Pb_{Sn} (site 3 of 4) in MgLa₂Sn₉ (P4/mmm) (1 out of 18) was studied in SevenNet-l3i5 (machine-learned potential), where its substitutional energy equals 0.18 eV. Within r2SCAN0, Mg_{Li} in LiCl₂ (P1̄) (1 out of 8) (remark: doubtful) is found to have a calculated maximum gap around the Fermi energy of 3.562 eV.